{"compound": "Al7CoTa2Ti2", "space_group": "Imm2, orthorhombic", "system": "-1.5% biaxial strain in the (001) plane, other dimensions held", "method": "SOGGA", "density of states within about 0.4 eV of the Fermi level [states/eV per atom]": 0.577, "spin polarisation near the Fermi level [%]": -1.63, "largest spin moment on one atom [μB]": 0.405}
{"compound": "AlMn", "space_group": "P4/mmm, tetragonal", "system": "-1.2% biaxial strain in the (001) plane", "method": "GGA-PBEsol", "remark": "not the ground state", "density of states within about 0.4 eV of the Fermi level [states/eV per atom]": 1.338, "largest spin moment on one atom [μB]": 1.585, "energy relative to the unstrained cell [meV/atom]": 1.948, "mean in-plane stress, positive in tension [GPa]": -2.149, "observed": "unstrained AlMn (τ, P4/mmm): ordered moment = 1.94 μB (for Mn)"}
{"compound": "AsP12Sb3", "space_group": "R3m, rhombohedral", "method": "rMS-RPBEl", "density of states within about 0.4 eV of the Fermi level [states/eV per atom]": 0.185}
{"compound": "Pd4Cu3Ga", "space_group": "Cmmm", "system": "Cmmm order with 33% unlike pairs", "method": "rMS-RPBEl", "density of states within about 0.4 eV of the Fermi level [states/eV per atom]": 0.263}
{"compound": "CrWZr10", "space_group": "P-1, triclinic", "system": "-0.8% biaxial strain in the (001) plane", "method": "HSE", "density of states within about 0.4 eV of the Fermi level [states/eV per atom]": 0.977}
{"compound": "BiLaS", "space_group": "P4/nmm, tetragonal", "method": "mBEEF", "remark": "doubtful", "density of states within about 0.4 eV of the Fermi level [states/eV per atom]": 0.121}
{"compound": "Sr2YScCu4Zn4", "space_group": "C2/m", "method": "HISS", "density of states within about 0.4 eV of the Fermi level [states/eV per atom]": 0.620}
{"compound": "AsIrO8Tl2", "space_group": "Cmmm, orthorhombic", "method": "LAK", "density of states within about 0.4 eV of the Fermi level [states/eV per atom]": 0.071, "spin polarisation near the Fermi level [%]": 22.10, "largest spin moment on one atom [μB]": 1.183}
{"compound": "Al3CoNiRu", "space_group": "P-3m1, trigonal", "system": "P-3m1 order with 100% unlike pairs", "method": "TPSS", "density of states within about 0.4 eV of the Fermi level [states/eV per atom]": 0.423}
{"compound": "N2NbTi3", "space_group": "Imma, orthorhombic", "method": "optB88-vdW", "density of states within about 0.4 eV of the Fermi level [states/eV per atom]": 0.534}
{"compound": "Nb2CoAl4", "space_group": "Cm", "system": "no spin", "method": "DFT-LDA", "density of states within about 0.4 eV of the Fermi level [states/eV per atom]": 0.624}
{"compound": "AsBi3Sb2Y6", "space_group": "C2, monoclinic", "system": "+1.5% uniaxial strain along [100]", "method": "vdW-DF-C09", "density of states within about 0.4 eV of the Fermi level [states/eV per atom]": 0.174}
{"compound": "Fe13Ge3", "space_group": "Pm-3m, cubic", "system": "-0.75% uniaxial strain along [110]", "method": "HSEsol", "density of states within about 0.4 eV of the Fermi level [states/eV per atom]": 0.345, "spin polarisation near the Fermi level [%]": -32.68, "largest spin moment on one atom [μB]": 3.081}
{"compound": "Hf4PtSe6Te4", "space_group": "P3m1, trigonal", "method": "DFT-LDA", "density of states within about 0.4 eV of the Fermi level [states/eV per atom]": 0.236}
{"compound": "Ag2CuSbSe4", "space_group": "Pmm2, orthorhombic", "method": "DFT-LDA", "density of states within about 0.4 eV of the Fermi level [states/eV per atom]": 0.565}
{"compound": "GeNi4TiZn2", "space_group": "Immm, orthorhombic", "method": "GGA-PBEsol", "density of states within about 0.4 eV of the Fermi level [states/eV per atom]": 0.548, "shear modulus (Hill average) [GPa]": 52.07, "Young's modulus (Hill average) [GPa]": 141.9, "highest zone-centre vibration of the computed cell [cm⁻¹]": 329.0, "energy relative to the P4/mmm order with 100% unlike pairs [meV/atom]": -6.580, "Poisson's ratio (Hill average)": 0.363}